According to HISS, AlMoTaTi3 (I4/mmm) has a calculated E_gap of 0.0 eV.
In experiments on unstrained BaNi2P2 (122 type, I4/mmm), the band gap is 0 eV (a metal, no gap). At the PBEsol+DMFT level, BaNi2P2 (I4/mmm) (+3.6% biaxial strain in the (001) plane, other dimensions held) shows a calculated E_gap of 0.0 eV.
According to r²SCAN+D3(BJ), Cs2I4Se (I4/mmm) has a calculated E_gap of 1.7 eV.
According to PBE0, B4P3Sb (Amm2) (ε_[100] = -0.75%, uniaxial) has a calculated E_gap of 1.7 eV.